DFT results

individual aluminum atom adsorbed on the (111) surface of platinum under an equibiaxial compressive strain of 3% by r²SCAN+rVV10 → energy in the hcp hollow less that in the fcc hollow -0.009 eV